r2SCAN+rVV10 run on Rb₃BP₂ (space group C2/c, no. 15) finished: total magnetic moment per atom = 0.00 μB/atom
PBEsol run on Ga₂Sr₂Li₁₅ (space group R-3m, no. 166) finished: computed bandgap energy = 0.00 eV
HSE06, changed by as much as spin-orbit coupling changes PBE's run on LuPbO₂F (space group Pnma, no. 62), gap: HSE06, wavelength: 589, thickness: 500 finished: computed band gap with SOC = 3.64 eV
r2SCAN+U run on VBa₂Si₂O₇Br (space group P4bm, no. 100) finished: total magnetic moment per atom = 0.00 μB/atom
r2SCAN+rVV10 run on TaCoKCl₇ (space group P4₂/mmc, no. 131) finished: density = 3.69 g/cc, decomposition energy ΔEd (compound minus competing phases) = 107 meV atom⁻¹, cohesive energy (E_coh) = 3.89 eV/atom, electronic DOS g(EF) = 0.63 per eV per atom
r2SCAN+U run on VMnK₂Cl₆ (space group Fm-3m, no. 225) finished: computed bandgap energy = 2.46 eV
r2SCAN+rVV10 run on BaMg2P2 (space group Pnma) finished: total magnetic moment per atom = 0.00 μB/atom
r²SCAN run on InCo₂Ce₂ (space group P4/mbm, no. 127), nonmagnetic calculation finished: E_f = -0.19 eV/atom